At the r²SCAN level, cubic CaRh3C in Pm-3m (remark: the magnetic order is undecided) shows a net magnetization of 0.08 μ_B/atom.
At the r²SCAN level, the (121) surface of Pr2Ni3Ge5 in Ibam (no spin) shows an E_vac − E_F of 3.07 eV.
According to Meep, on r²SCAN with the gap of HSE06, monoclinic CuMgO2 in C2/m has a 248 nm extinction ratio as a wire-grid polarizer of 7.6 dB and a wire-grid transmission for the passed polarisation at 248 nm of 72 %.
According to r²SCAN, monoclinic Sr2ZnIn3 in Cm has a net magnetization of 0.00 μ_B/atom.
At the r²SCAN+U with independent particles and r²SCAN+U's gap, where absorption reaches 1 per μm level, Cu3(AsO4)2 in P-1 (remark: by direct transitions alone, 0.23 eV above the indirect gap) shows a photon energy at α = 1 × 10⁴ cm⁻¹ of 2.41 eV.
At the r²SCAN level, hexagonal ScRhGe(11-21) surface in P-62m shows a specific surface energy of 1.60 J/m².
At the r²SCAN level, orthorhombic MnCoSi in Pnma shows a net magnetization of 1.32 μ_B/atom.
According to Boltzmann equation in r²SCAN+rVV10, chalcopyrite CdSiAs2 in I-42d has a ratio of maximum to minimum directional lattice thermal conductivity at room temperature from the Boltzmann transport equation with the r2SCAN functional of 1.14, a κ_lat along the lowest-conductivity axis (T = 300 K, BTE, r²SCAN) of 6.92 W/(m·K), an average frequency-normalised phonon broadening at room temperature from r2SCAN including dispersion interactions of 1.0 % and an average κ_L at room temperature (BTE, r2SCAN) of 7.55 W/(m·K).